At the PBEsol ΔSCF on r²SCAN+rVV10 geometries level, a surface Hf atom (bonded to 6 O, and to O of the adsorbate; 1.7 Å below the adsorbate-free surface's top heavy atom) beside the adsorbed product of the step O-HfCl3* + H2O → O-HfCl2(OH)* + HCl (earlier: HfCl4 binds at O-H and loses Cl as HCl) on OH-terminated m-HfO2(-111) (terminal OH: 2.3 nm⁻², bridging OH: 2.3 nm⁻²) (coverage = 0.76/nm2) (remark: its lab check passed, but had no case like this; its calibration, in a metal, may not carry over; the product may have lower forms; less sure for a transition metal in a compound) shows a core-level Hf 4f7/2 binding energy (from the vacuum level of the adsorbate-free surface, calibrated to one measured line) of 21.05 eV.